Computed values

When combined attack by HF(aq) and H3O⁺(aq) on the SiON model cluster Si(OSiH3)2(NH2)-NHSiH3 with rupture of the Si–N bond (3 extra explicit H2O, [preassociated etchant] = 1 M, associative mechanism) is calculated with r2SCAN-D4/SMD//B3LYP-D4 (remark: this method missed its lab check), the ΔG(INT3, adduct) vs. separated reactants at 25 °C is -68.7 kJ mol⁻¹, the free energy of the Si–N bond-breaking transition state TS4 relative to the isolated reactants at 25 °C is -39.8 kJ mol⁻¹ and the free energy of the product complex with respect to the isolated reactants at 25 °C is -100.3 kJ mol⁻¹.

When a pair of neutral Xe and Ta atoms in vacuum (for the lowest-energy unrestricted determinant found) is calculated with scalar-relativistic r2SCAN, the S² expectation value at an internuclear distance of 1.5 Å is 3.77, the S² expectation value at an internuclear distance of 1.6 Å is 3.77, the S² expectation value at an internuclear distance of 1.8 Å is 8.76, the S² expectation value at an internuclear distance of 2 Å is 8.76, the S² expectation value at an internuclear distance of 2.2 Å is 8.76 and the S² expectation value at an internuclear distance of 2.4 Å is 8.76.

We ran r2SCAN on missing oxygen atom in amorphous In-Zn oxide with an In-to-Zn atomic ratio of 1:3 (153-atom model no. 7, E_F = E_CBM, chemical potential from ½O2) (remark: a learned potential made the glass; not checked against measurements; corrected for the glass's own relaxation) and found that its E_form,min + E_mig (long-range), charge +2 is 2.17 eV.

We ran HSE06 on r2SCAN geometries on a Zn atom (bonded to 4 O; 3.50 Å from the defect) at an O vacancy (charge +2; the missing O was bonded to 1 In, 1 Ga and 1 Zn; nearest metals Zn at 2.4 Å, In at 2.9 Å, Ga at 3.2 Å, Ga at 3.3 Å and Ga at 3.4 Å) in amorphous mixed oxide of indium, gallium and zinc in the atomic proportions 1:3:2 (remark: such values missed their lab check; a learned potential made the glass) and found that its ⁶⁷Zn NMR quadrupolar coupling parameter C_Q is -18.1 MHz.

When NH-covered Mo/Si-terminated tetragonal MoSi2(110) (supercell area of 1.25 nm²) is calculated with optB88-vdW//rev-vdW-DF2 (remark: not checked against measurements; the surface itself rearranges; at best metastable in rev-vdW-DF2; may be far too high, as forms that rebuild the surface were set aside), the average formation energy per adsorbate at a coverage of 13.6 nm⁻², relative to gas-phase NH3 and H2 is -0.07 eV and the average formation energy per adsorbate at a coverage of 15.2 nm⁻², relative to gas-phase NH3 and H2 is 0.19 eV.

When the gas-phase reaction RuCpMe(CO)2 → RuMe(CO)2 + Cp is calculated with ωB97M(2)//PBE0-D3(BJ) (remark: not checked against measurements; far from the other functionals), the bond dissociation enthalpy, ΔH_298 is 466.8 kJ mol⁻¹.

When acetylacetone (enol) adsorbed on fluorinated bixbyite Y2O3(111), with 3.1 bridging F per nm² (molecular adsorption, coverage 0.52 nm⁻²) is calculated with r2SCAN+rVV10 (remark: at best metastable, as a reacted form is lower in r2SCAN+rVV10), the total Bader charge summed over the adsorbate atoms, net of nuclear charge is -0.29 e and the ΔE_vac on adsorption is 0.02 eV.

When Mo Σ7 (321)[-111] symmetric tilt GB (bcc) containing S (most stable site, solute coverage of 1 atom per 0.93 nm²) is calculated with r2SCAN, the r_min(S–Mo) measured from the solute is 2.29 Å, the Bader charge of the S solute is -1.21 e and the site volume of the S solute from Voronoi tessellation is 13.7 Å3.

When tetrakis(dimethylamido)zirconium adsorbed on a full inhibitor layer of butanethiol (bound by BuSH → C4H9* + S* + ½ H2; 2.7 per nm²) on clean (110) surface of tungsten (surface cell area 1.48 nm²) is calculated with r2SCAN+rVV10, the shortest hydrogen–sulfur distance, from the molecule to an inhibitor is 2.68 Å, the precursor Zr height relative to the top of the undisturbed layer (highest heavy atom) is 1.8 Å and the total Bader charge of the adsorbed molecule is 0.00 e.

We ran rev-vdW-DF2//r2SCAN+rVV10 on the reaction Ga(C2H5)2* + F* → Ga vacancy + GaF(C2H5)2(g) at a top Ga atom (originally bonded to 3 F and 2 O) on fluorinated β-Ga2O3(010), with 11.6 F per nm² (1.37 nm² cell) (remark: not checked against measurements; a state may be metastable; the surface is metastable, as it has a lower form) and found that its etch product desorption energy is 2.96 eV.

We ran r2SCAN+rVV10 on a single layer of SnS-type GeSe (biaxial strain ε = -2%, relaxation started from a polar configuration) (remark: not checked against measurements) and found that its minimum Ge–Se distance for 5-fold coordinated Ge is 2.53 Å and its longest Ge–Se bond distance at the 5-coordinate Ge site is 3.34 Å.

We ran rev-vdW-DF2 on the reaction cyclo[CH2CH2CH2CHCHCH]* → chd* + H* on Mo/N-terminated β-Mo2N(001) (chd: 1,3-cyclohexadiene) (remark: this method missed its lab check) and found that its E_TS − E_IS, with the adsorbed reactant as initial state is 0.40 eV.

We ran HSE06 on r2SCAN geometries on an O atom (neighbours Ga at 1.87 Å (which has 3 O), Ga at 1.96 Å (5 O), Zn at 2.19 Å (4 O), In at 2.32 Å (6 O); 4.8 Å from the defect) at an O vacancy holding one H (charge 0; as H on metal; the missing O was bonded to 1 Ga and 3 Zn; nearest metals Ga at 1.8 Å, Zn at 1.9 Å, Zn at 2.2 Å, Zn at 2.7 Å and Zn at 3.3 Å) in amorphous mixed oxide of indium, gallium and zinc in the atomic proportions 1:3:6 (remark: not checked against measurements; a learned potential made the glass; this form is never the stable one in HSE06) and found that its Fermi contact coupling A_iso of ¹⁷O is -42.5 MHz, its ¹⁷O HFC tensor principal value of least magnitude is -32.0 MHz, its principal ¹⁷O hyperfine coupling constant of intermediate magnitude is -32.3 MHz and its ¹⁷O hyperfine principal value (largest in magnitude) is -63.1 MHz.

When the reaction Ru(tmm)(CO)3(g) + H2(g) → Ru(s) + 2 C2H4(g) + 3 CO(g) (tmm: trimethylenemethane) is calculated with RPBE//rev-vdW-DF2 (remark: this method missed its lab check, putting depositions too far uphill), the ΔE_el for the reaction is 2.20 eV, the reaction free energy ΔG(T = 200 °C, p_i = 1 bar for each gas) is -0.18 eV, the reaction free energy ΔG(T = 300 °C, p_i = 1 bar for each gas) is -0.66 eV and the reaction free energy ΔG(T = 400 °C, p_i = 1 bar for each gas) is -1.13 eV.

When the gas-phase reaction Si(NMe2)4 + NH3 → Si(NH2)(NMe2)3 + HNMe2 is calculated with transition-state theory on ωB97M(2)//PBE0-D3(BJ) (remark: not checked against measurements; the barrier from the reactants' complex may be much higher), the log10 of the pseudo-first-order rate coefficient (s⁻¹) at 200 °C under 100 Pa of the co-reactant is -15.4, the log10 of the pseudo-first-order rate coefficient (s⁻¹) at 300 °C under 100 Pa of the co-reactant is -12.4 and the log10 of the pseudo-first-order rate coefficient (s⁻¹) at 400 °C under 100 Pa of the co-reactant is -10.2.

We ran scalar-relativistic MP2 on a pair of neutral Al and Sn atoms in vacuum (lowest-energy electronic solution found, vs. two non-interacting atoms) (remark: not checked against measurements) and found that its interaction energy ΔE_int at 0.2 Å is 11481.6 eV, its interaction energy ΔE_int at 0.25 Å is 7071.9 eV, its interaction energy ΔE_int at 0.3 Å is 4700.7 eV, its interaction energy ΔE_int at 0.35 Å is 3277.4 eV, its interaction energy ΔE_int at 0.45 Å is 1666.0 eV and its interaction energy ΔE_int at 0.5 Å is 1227.9 eV.

When the reaction N-H* + MoO2Br2 → N-MoO2Br* + HBr at a full inhibitor layer of acetylacetone (enol) (bound by Hacac + NH2* → C5H7O2* + NH3; 3.4 per nm²), less one molecule per cell, on amorphous Si3N4 with 4.3 NH2 and 4.3 NH per nm² (1.16 nm² cell, gas at 10 Pa) is calculated with transition-state theory on optB88-vdW//r2SCAN+rVV10 (remark: not checked against measurements; from a constrained structure, not a true saddle; its edge-sharing tetrahedra may be unusually reactive; one patch of a glass that a learned potential made; the products lie above the transition state; the slab has a lower form; with estimated vibrations), the Arrhenius activation energy E_a with the adsorbed state as initial state, T = 400 °C is 1.18 eV, the log10 k_fwd (k_fwd in s⁻¹, adsorbed reactant) at 400 °C is 4.4 and the log10 of the probability of reaction per gas-surface collision at 400 °C is -5.6.

When ion-pair production in the gas phase (e + SnOBr2 → SnBr2⁺ + O⁻ + e) is calculated with B2GP-PLYP-D3(BJ)//ωB97X-D3(BJ) (remark: not checked against measurements), the thermochemical threshold E_th(0 K) is 10.49 eV.

When H-covered Al(100) at a coverage of 9.4 H atoms/nm², starting from the clean surface (1.27 nm² supercell) is calculated with r2SCAN+rVV10, the mean QTAIM (Bader) atomic charge in the starting surface, surface Al subsequently bonded to 2 added H is 0.00 e, the mean Bader charge of surface Al bonded to 2 added H, after modification is 1.02 e, the average backbond length to Al before the modification for surface Al bound to 2 of the added H (intact backbonds only) is 2.839 Å and the post-modification average Al–Al back-bond distance (unbroken bonds) at surface Al sites with 2 added H is 2.831 Å.

We ran r2SCAN-D4//ωB97X-D3(BJ) on the gas-phase dissociation AsH(NHMe)2 → AsH(NHMe) + NHMe (remark: not checked against measurements) and found that its ΔE_diss(0 K) is 2.33 eV.

We ran HSE06 (relaxed in HSE06) on substitutional hydrogen on an oxygen site, H_O, in amorphous indium gallium zinc oxide (In:Ga:Zn = 3:2:1) (remark: a learned potential made the glass; not checked against measurements; leaves out levels buried in the valence band; some of its traps are shallow in r2SCAN, and may ionise in a larger cell) and found that its inter-site standard deviation of the occupied defect-state Kohn-Sham eigenvalue, charge -1 is 0.33 eV.

We ran r2SCAN-D4//ωB97X-D3(BJ) on the gas-phase reaction HCl + cyclo[OSiH2OSiH2OSiH2] → HOSiH2OSiH2OSiH2Cl (second reactant: a molecular model of a siloxane ring of three Si; surface modeled: silica) (remark: not checked against measurements) and found that its Δ_rH(298 K) is -10.2 kJ mol⁻¹.

When one Ag atom on free-standing pristine monolayer InSe (where it lands) is calculated with r2SCAN+rVV10, the Bader effective charge of Ag, positive for electron loss is 0.29 e and the shortest silver–selenium distance is 2.77 Å.

We ran scalar-relativistic r2SCAN on a pair of neutral K and La atoms in vacuum (for the lowest-energy unrestricted determinant found) and found that its 2M_S at R = 0.25 Å is 0.00, its 2M_S at R = 0.3 Å is 2, its 2M_S at R = 0.45 Å is 2, its 2M_S at R = 0.5 Å is 2, its 2M_S at R = 0.6 Å is 2 and its 2M_S at R = 0.7 Å is 2.

When a recoiling As atom in GaAs (F-43m) (bonded to 4 Ga, 144-atom cell at 0 K, kicked along [1 0.08 0.09], 55° from pointing at a bonded neighbour, on a line that passes 1.5 Å from the Ga atom 4.5 Å ahead, one trajectory after a recoil of 14.3 eV) is calculated with r2SCAN molecular dynamics, the displacement of the primary knock-on atom from its lattice site at 60.51 fs is 2.73 Å, the displacement of the primary knock-on atom from its lattice site at 91.61 fs is 3.29 Å, the displacement of the primary knock-on atom from its lattice site at 136.28 fs is 3.59 Å, the displacement of the primary knock-on atom from its lattice site at 203.78 fs is 3.85 Å, the displacement of the primary knock-on atom from its lattice site at 301.28 fs is 4.19 Å and the displacement of the primary knock-on atom from its lattice site at 451.28 fs is 4.62 Å.

We ran binary-encounter-Bethe (BEB) theory on Hartree-Fock orbitals with an ωB97M-V threshold on gaseous BCl3(SMe2) (name: trichloro(dimethyl sulfide)boron) (remark: not checked against measurements) and found that its total electron-impact ionization cross section Q_ion(12 eV) is 0.518 Å², its total electron-impact ionization cross section Q_ion(15 eV) is 2.64 Å², its total electron-impact ionization cross section Q_ion(20 eV) is 7.17 Å², its total electron-impact ionization cross section Q_ion(30 eV) is 13.7 Å², its total electron-impact ionization cross section Q_ion(50 eV) is 19.0 Å² and its total electron-impact ionization cross section Q_ion(70 eV) is 20.0 Å².

We ran r2SCAN on a Ga atom (bonded to 4 O; 3.58 Å from the defect) at interstitial H (charge +1; as a hydroxyl; nearest metals In at 2.5 Å, In at 2.6 Å, In at 2.7 Å, Zn at 2.9 Å and Ga at 3.2 Å) in amorphous InGaZnO4 of low density (4.75 g/cm³) (remark: such values missed their lab check; a learned potential made the glass) and found that its C_Q(⁷¹Ga) is -9.3 MHz and its EFG asymmetry parameter η is 0.51.

When Al-Ti divacancy in Al3Ti (I4/mmm) (D022 structure) is calculated with r2SCAN + transition-state theory with r2SCAN vibrations (remark: this method missed its lab check on diffusion in compounds; a lower path may exist; uses lower magnetic states in which it wasn't relaxed), the lg D of the migrating defect in the [001] direction (c axis), D in cm² s⁻¹, 300 °C is -21.2.

When the third transition state in the aqueous oxidation of the Ge-Si bond of GeHF2-SiH3 (a cluster model of SiGe) by H2O2 (3 further explicit waters, etchant at 1 mol/L, multistep oxidation; at this point: Ge-O forms, O-O breaks and H transfer) is calculated with B3LYP-D4/C-PCM, the distance between the central Ge and the leaving Si is 3.140 Å, the abs(ν_imag) is 460 1/cm, the forming Ge–O bond distance is 2.439 Å and the angle of the bond being formed to the leaving-group bond is 33 degrees.

We ran transition-state theory on ωB97M-V//r2SCAN+rVV10 on the reaction [C6H4N3]* + Mo(CO)6 → [C6H4N3]Mo(CO)5* + CO at a full inhibitor layer of benzotriazole (bound by benzotriazole + OH* → C6H4N3* + H2O; 2.1 per nm²), less one molecule per cell, on amorphous SiO2 with 4.1 OH/nm² (surface cell area 1.45 nm², p = 10 Pa) (remark: not checked against measurements; from a constrained structure, not a true saddle; one patch of a glass that a learned potential made; the reference layer relaxed to a lower form; the slab has a lower form; with estimated vibrations) and found that its log₁₀ of the net reaction rate per surface site (s⁻¹) at 150 °C, side reactions ignored is -11.0, its log₁₀ of the net reaction rate per surface site (s⁻¹) at 250 °C, side reactions ignored is -8.8 and its log₁₀ of the net reaction rate per surface site (s⁻¹) at 350 °C, side reactions ignored is -7.3.

We ran r2SCAN on 4H-SiC (P63mc) doped with 3.8×10²⁰ cm⁻³ P (0.781% of the C sublattice) (periodic neutral impurity centers of 3m symmetry, pseudo-cubic site with a first shell of 4 Si, pristine r2SCAN lattice vectors, non-SOC calculation) (remark: not checked against measurements; another form is close in energy, and other methods may prefer it; the mass is rough, as the band is strongly mixed) and found that its zone-folding-corrected Fermi velocity ratio v_F(doped)/v_F(undoped band) is 1.

When CaGaGe (P6_3/mmc) (crystal structure from r2SCAN) is calculated with LAK, the areal ballistic conductance for transport normal to the (0001) plane is 0.203 ×10¹⁵ S/m², the areal ballistic conductance for transport normal to the (10-10) plane is 0.118 ×10¹⁵ S/m², the areal ballistic conductance for transport normal to the (11-20) plane is 0.113 ×10¹⁵ S/m² and the areal ballistic conductance for transport normal to the (10-11) plane is 0.125 ×10¹⁵ S/m².